Computed values

We ran ωB97X-D3(BJ) on the transition state of the gas-phase protolysis MoI4 + N2H4 → Mo(NH2NH)I3 + HI (triplet path) and found that its H-I distance (forming bond) is 1.81 Å and its forming-bond H-I Mayer BO is 0.71.

We ran ωB97X-D3(BJ) on the gas-phase addition CrO2Cl2 + HI → CrO(OH)Cl2I (remark: hybrids probably favor this open-shell state too much) and found that its r(H···I) in the product (cleaved bond) is 4.61 Å, its residual H···I Mayer bond order in the product after cleavage of that bond is 0.00, its d(Cr–I) of the new bond in the product is 2.61 Å, its MBO(Cr–I) for the new bond in the product is 0.76, its d(H–O) of the new bond in the product is 0.97 Å and its MBO(H–O) for the new bond in the product is 0.92.

When the encounter complex in the gas-phase protolytic reaction of Ta(CH3O)2I3 with CH3OH yielding Ta(CH3O)3I2 and HI (singlet spin state) is calculated with ωB97X-D3(BJ), the hydrogen–iodine distance for the bond that the reaction forms is 2.63 Å and the Mayer bond order of the H–I bond formed in the reaction is 0.05.